DFT results

two-quintuple-layer α-In$_2$Se$_3$ slab (tetrahedral sides adjoining the van der Waals gap) during interlayer slip from AcBbA-BcCaB to AcBbA-CaAbC, stacking listed bottom to top, anions in uppercase by r²SCAN+rVV10 (remark: not checked against measurements; a layer's own planes slip at some shifts, so it may keep its form only by symmetry; a change to the β form may be easier than sliding) => sliding barrier 19.93 meV per unit cell, sliding barrier per area 1.419 meV/Å²
bilayer of α-In2Se3-type Ga2S3 (fourfold side up) on α-In2Se3-type Ga2S3 (fourfold side down) sliding from AbBcA BaCcB to AbBcA CbAaC stacking, stacking listed bottom to top, anions in uppercase by DFT-LDA (remark: not checked against measurements; a change to the β form may be easier than sliding) => sliding barrier 15.44 meV per unit cell, sliding barrier per area 1.412 meV/Å²